Hg5Ge2Se8 (space group P-4) was studied in r2SCAN, where its calculated band gap Eg equals 1.51 eV.